| compound | method | remark | formation energy of the Rh self-interstitial atom (SIA) [eV] |
|---|---|---|---|
| Rh self-diffusion along the Σ5 (001) twist grain boundary in fcc Rh | r²SCAN | this method missed its lab check; may depend on the cell's width | 1.67 |